DFT results

[DFT-r2SCAN] Cu3Sb (space group Cmcm): crystal density = 7.43 g/cm3, cohesive energy of the solid = 3.47 eV atom⁻¹, density of states at the Fermi level = 0.291 per eV per atom
[DFT-r2SCAN] ThFeP (space group P63/mmc): crystal density = 9.36 g/cm3, energy above the convex hull of competing phases = 268 meV per atom, cohesive energy of the solid = 5.55 eV atom⁻¹, density of states at the Fermi level = 0.79 per eV per atom
[DFT-r2SCAN] KNdTe2 (space group R-3m): crystal density = 4.82 g/cm3, energy above the convex hull of competing phases = -145 meV per atom
[DFT-r2SCAN] ScTi36Si17N18 (space group P-6m2): crystal density = 4.67 g/cm3, cohesive energy of the solid = 6.00 eV atom⁻¹, density of states at the Fermi level = 0.35 per eV per atom